Calculated properties

Task: estimate the PBEsol result for Ag6Co2Ti3Zr5 in #107.
Answer: density of states within about 0.4 eV of the Fermi energy 1.090 states/eV per atom, DOS spin polarization near E_F 3.47 %, maximum spin magnetic moment on a single atom 0.641 μB and E_mix (ref. Ti4CoAg3 and Zr4CoAg3, both P4/mmm) 4.215 meV per atom